Rh2PtIn (P4/mmm), neutral Pt vacancy, 32-atom cell, from the pure elements by r²SCAN+SOC => E_f 1.8 eV
VMnCo₄Ga₂ (R-3m, #166), neutral Co on the vanadium site, pure-element reservoirs, 32-atom supercell by PET-OMat-S (machine-learned potential) => E_f 1.0 eV
elpasolite K₂LiAlH₆, neutral vacancy on the K sublattice, pure-element reservoirs, 40-atom supercell by PBEsol => E_f 3.1 eV
Pd₆ZnBi (P4/mmm, #123), neutral vacancy on the Bi sublattice, pure-element reservoirs, 32-atom supercell by r²SCAN+SOC (remark: doubtful: it includes the strain energy of another functional's geometry) => E_f 2.5 eV